Calculations on the Co2Sb2Sr (101) surface [I4/mmm] (t_film = 12.0 Å) with PBEsol+DMFT yield a largest lasting moment of a d shell in the paramagnet of 1.166 μB, a largest instantaneous moment of a d shell of 1.627 μB and a mass enhancement of the quasiparticles of 2.854.
Calculations on MgMnPtRh [F-43m] with MACE-MPA-0 (machine-learned potential) yield a lowest optical phonon at the zone centre (negative if imaginary) of 148.5 cm⁻¹.
Calculations on a Zn_{Cu} center in AsCuPd6 [C2/m] (on 1 of 4 sublattice sites) with DFT (PBEsol) yield a density of states within about 0.4 eV of the Fermi level of 0.695 states/eV per atom.
Calculations on the ordered In0.25Al0.75As0.75Sb0.25 (11-20) surface [P3m1] (t_film = 8.3 Å) with r2SCAN meta-GGA (remark: doubtful: a label or description may not fit the structure that was computed) yield a computed band gap of 1.7 eV.
Calculations on a Cr_{Cu} center in stannite-type copper zinc germanium sulfide (on 1 of 10 sublattice sites) with r2SCAN+rVV10 yield a net spin moment of the cell of 5 μB and a largest spin moment on one atom of 3.742 μB.
With SOGGA, we obtain for a (10-10) film of Rb2LiCrI6 (about 14 Å thick (on the ordered crystal's own axes), with Br for the outermost I) an ionization energy of 5.1 eV.
Calculations on Ga5AlPNAs4 [Cm] with HSE06 hybrid DFT yield a computed band gap of 0.5 eV.
Calculations on a neutral Ti vacancy in FeTi2O5 [P-1] (32-atom cell) with DFT (PBEsol) yield a largest spin moment on one atom of 3.652 μB.
With HSE06 hybrid DFT, we obtain for a Hf_{Ir} center in Al3Ir [P63/mmc] (5.56% Hf-doped) a density of states within about 0.4 eV of the Fermi level of 0.127 states/eV per atom.
Calculations on P substituting for Te (site 1 of 2) in Be4SeTe3 [P-4m2] (1 in 24) with r2SCAN meta-GGA yield a lattice constant a of 3.900 Å, a lattice constant c of 11.02 Å, a mean distance from the doped site to its 4 nearest neighbours of 2.143 Å and a change in volume per atom of -1.292 %.
With r2SCAN meta-GGA, we obtain for CoRh7Al8 [Fd-3m] (far pair) a shortest distance between the two Co atoms of 5.130 Å.
Calculations on Hf substituting for V in scheelite-type ScVO4 [I41/a] (1 in 10) with PBEsol+U yield a net spin moment of the cell of 0.993 μB and a largest spin moment on one atom of 0.092 μB.